Simulation summary

Rb₂PdIBr₃ (Amm2, #38) by r²SCAN+rVV10 → magnitude of the I quadrupole coupling constant 1010 MHz, highest-frequency I NQR line 303 MHz
TiNbTe4 (C2/m) by r²SCAN+rVV10 → magnitude of the Nb quadrupole coupling constant 54.9 MHz, highest-frequency Nb NQR line 9.13 MHz
Tl₂VBr₄Cl₂ (C2/m, #12) by r²SCAN+U+rVV10 → magnitude of the Cl quadrupole coupling constant 16.5 MHz, highest-frequency Cl NQR line 8.32 MHz
LaMg₉Al₂ (I4₁/amd, #141) by r2SCAN → magnitude of the Al quadrupole coupling constant 3.99 MHz, highest-frequency Al NQR line 1.08 MHz
Sc₂GeBr₂ (R-3m, #166) by r²SCAN+rVV10 → magnitude of the Ge quadrupole coupling constant 8.32 MHz, highest-frequency Ge NQR line 1.39 MHz, V_zz(Br) -0.97 ×10²¹ V/m², bromine electric field gradient (EFG) asymmetry parameter 0.00, magnitude of the Br quadrupole coupling constant 7.24 MHz, highest-frequency Br NQR line 3.62 MHz
SrNiZrS₃ (Cmcm, #63) by r2SCAN → magnitude of the Ni quadrupole coupling constant 6.07 MHz, highest-frequency Ni NQR line 3.42 MHz, V_zz(Zr) -3.56 ×10²¹ V/m², zirconium electric field gradient (EFG) asymmetry parameter 0.60, magnitude of the Zr quadrupole coupling constant 15.2 MHz, highest-frequency Zr NQR line 4.29 MHz
LiMnAs (P4/nmm) by r2SCAN → magnitude of the Mn quadrupole coupling constant 14.0 MHz, highest-frequency Mn NQR line 4.21 MHz, V_zz(As) -1.83 ×10²¹ V/m², arsenic electric field gradient (EFG) asymmetry parameter 0.00, magnitude of the As quadrupole coupling constant 13.8 MHz, highest-frequency As NQR line 6.89 MHz
AlGeF5 (Immm) by r2SCAN → magnitude of the Ge quadrupole coupling constant 22.1 MHz, highest-frequency Ge NQR line 3.54 MHz
Ti₂Pd₂Pt (Cmcm, #63) by r2SCAN → magnitude of the Pd quadrupole coupling constant 96.8 MHz, highest-frequency Pd NQR line 29.0 MHz
KBaHg4 (Imm2) by r2SCAN → magnitude of the Ba quadrupole coupling constant 26.6 MHz, highest-frequency Ba NQR line 14.7 MHz
Rb₂InRhO₄ (P-3m1, #164) by r2SCAN → magnitude of the In quadrupole coupling constant 105 MHz, highest-frequency In NQR line 17.4 MHz, V_zz(Rh) -4.28 ×10²¹ V/m², rhodium electric field gradient (EFG) asymmetry parameter 0.00
CsSrYCl₆ (P312, #149) by r²SCAN+rVV10 → magnitude of the Cl quadrupole coupling constant 6.17 MHz, highest-frequency Cl NQR line 3.26 MHz
SrZr(BO₃)₂ (R-3, #148) by r2SCAN → magnitude of the Zr quadrupole coupling constant 9.06 MHz, highest-frequency Zr NQR line 2.72 MHz, V_zz(B) 2.72 ×10²¹ V/m², boron electric field gradient (EFG) asymmetry parameter 0.00, magnitude of the B quadrupole coupling constant 2.67 MHz, highest-frequency B NQR line 1.34 MHz
Ba₂Pt₄InSb₃ (P-4m2, #115) by r2SCAN → magnitude of the In quadrupole coupling constant 75.1 MHz, highest-frequency In NQR line 12.5 MHz
RbCuZrTe₃ (P2₁/m, #11) by r²SCAN+rVV10 → magnitude of the Cu quadrupole coupling constant 11.0 MHz, highest-frequency Cu NQR line 5.49 MHz, V_zz(Zr) -3.86 ×10²¹ V/m², zirconium electric field gradient (EFG) asymmetry parameter 0.05, magnitude of the Zr quadrupole coupling constant 16.4 MHz, highest-frequency Zr NQR line 4.93 MHz
Cs₂DyLuS₄ (P-3m1, #164) by r²SCAN+rVV10 → magnitude of the Lu quadrupole coupling constant 493 MHz, highest-frequency Lu NQR line 106 MHz